hexagonal Nb2CO (11-20) surface in P-6m2, #187, d_slab = 9.0 Å by PBE -> work function 4.0 eV